First-principles data

compound	space group	method	density of states within about 0.4 eV of the Fermi level [states/eV per atom]
Sc3HfPd4	R-3m	r2SCAN+SOC	0.694